Compound  Symmetry  Functional  Magnetic moment per atom [μB per atom]
Mg₂Ni₃Ir  P6₃/mmc, no. 194  DFT-r2SCAN  0.23